GaAl3N4 (Pm), Pm order with 42% unlike pairs | r2SCAN+rVV10 (remark: doubtful: it includes the strain energy of another functional's geometry) | E<sub>rel</sub> (reference: Pm ordering, 38% unlike pairs) 0.037 meV per atom
Ga<sub>3</sub>AlN<sub>4</sub> (Cm) | SevenNet-0 (machine-learned potential) | E<sub>rel</sub> (reference: Pm ordering, 38% unlike pairs) 0.566 meV per atom